{"compound": "prereaction complex for gas-phase formation of Zr(OH)2F2 and HF from Zr(OH)F3 and H2O by protonolysis", "system": "spin multiplicity 1", "method": "ωB97X-D3(BJ)", "hydrogen–fluorine distance for the bond that the reaction forms [Å]": 2.45, "Mayer bond order of the new H–F bond made by the reaction": 0.00}
{"compound": "the gas-phase protolysis RhF6 + HCOOH → Rh(HCOO)F5 + HF", "method": "ωB97X-D3(BJ)", "newly formed H–F bond distance in product 2 [Å]": 0.93, "Mayer bond index for the H-F bond formed in the second product": 0.97}
{"compound": "reaction SiF4(g) + SiHCl3(g) → SiCl3SiF3(g) + HF(g)", "method": "ωB97X-D3(BJ)", "newly formed H–F bond distance in product 2 [Å]": 0.93, "Mayer bond index for the H-F bond formed in the second product": 0.97}
{"compound": "proton-transfer transition state of the gas-phase ligand exchange MoF5 + (CH3)2NNH2 → Mo(CH3N(CH3)NH)F4 + HF", "system": "via the spin-doublet route", "method": "ωB97X-D3(BJ)", "incipient H–F bond distance [Å]": 1.11, "MBO(H···F) for the bond being formed": 0.56}
{"compound": "the reactant complex of the gas-phase protolysis RhF6 + (CH3)2NNH2 → Rh(CH3N(CH3)NH)F5 + HF", "system": "quartet", "method": "ωB97X-D3(BJ)", "hydrogen–fluorine distance for the bond that the reaction forms [Å]": 1.79, "Mayer bond order of the new H–F bond made by the reaction": 0.07}
{"compound": "prereaction complex for gas-phase formation of RhF4I2 and HF from RhF5I and HI by protonolysis", "system": "spin multiplicity 2", "method": "ωB97X-D3(BJ)", "remark": "spin-contaminated", "hydrogen–fluorine distance for the bond that the reaction forms [Å]": 2.61, "Mayer bond order of the new H–F bond made by the reaction": 0.00}
{"compound": "reaction RuF5(g) + SiH2Cl2(g) → Ru(SiHCl2)F4(g) + HF(g)", "method": "ωB97X-D3(BJ)", "newly formed H–F bond distance in product 2 [Å]": 0.93, "Mayer bond index for the H-F bond formed in the second product": 0.97}
{"compound": "proton-transfer transition state of the gas-phase ligand exchange PtF6 + HN(CH3)2 → Pt(N(CH3)2)F5 + HF", "system": "on the singlet potential energy surface", "method": "ωB97X-D3(BJ)", "remark": "spin-contaminated", "incipient H–F bond distance [Å]": 0.97, "MBO(H···F) for the bond being formed": 0.84}
{"compound": "NbClF4 + HCl → NbCl2F3 + HF TS (protolysis, gas phase)", "system": "on the singlet potential energy surface", "method": "ωB97X-D3(BJ)", "incipient H–F bond distance [Å]": 1.19, "MBO(H···F) for the bond being formed": 0.40}
{"compound": "the transition state of the gas-phase protolysis IrF5I + HI → IrF4I2 + HF", "system": "quartet path, step 1 of 2", "method": "ωB97X-D3(BJ)", "hydrogen–fluorine distance for the bond that the reaction forms [Å]": 2.55, "Mayer bond order of the new H–F bond made by the reaction": 0.00}
{"compound": "product-side complex in the gas-phase protolytic ligand exchange Pt(NH2)2F4 + NH3 → Pt(NH2)3F3 + HF", "system": "spin multiplicity 1", "method": "ωB97X-D3(BJ)", "remark": "spin-contaminated", "hydrogen–fluorine distance for the bond that the reaction forms [Å]": 0.96, "Mayer bond order of the new H–F bond made by the reaction": 0.86}